When Ba2AuBi (space group Fm-3m) is calculated with r2SCAN, the crystal density is 7.776 g/cm3, the average nearest-neighbor distance is 3.614 Å, the a is 8.346 Å and the avg. NN distance at the Bi site (8 neighbors) is 3.614 Å.
When Be2SnGeP4 (space group I-4) is calculated with TASK, the harmonic average of the effective mass of holes over crystal directions is 0.253 m_0.
We ran vdW-DF on CaF2 (space group Fm-3m) (strained +1.12% in shear between [001] and [110]) and found that its elastic strain energy is 0.170 meV/atom and its shear stress τ is 0.320 GPa.
When CaEuSn4 (space group P2/m) is calculated with HSE06, the net magnetization is 1.17 μB per atom.
We ran PET-OMat-S+D3(BJ) (machine-learned potential) on Ga3AsSb2 (space group Pmm2) and found that its directionally averaged lattice thermal conductivity κL at 300 K is 13.60 W/(m·K) and its isotropic average of the lattice thermal conductivity tensor at 300 K in the absence of isotopic disorder is 13.79 W/(m·K).
We ran HISS on VS2 (space group R3m) (-3.6% uniaxial deformation along [1-100]) and found that its net magnetization is 0.33 μB per atom.
When Au2Al2SeTe3 (space group P3m1) is calculated with r2SCAN+rVV10 (remark: doubtful: it relaxed to a cell whose proportions differ from the given one's by over 8%; without LO-TO splitting), the highest phonon wavenumber at q = 0 (without LO–TO splitting) is 387 cm-1.
When SrP (space group Immm) (on the lattice of SrAs) is calculated with vdW-DF3-opt2 (remark: without LO-TO splitting), the highest phonon wavenumber at q = 0 (without LO–TO splitting) is 377 cm-1.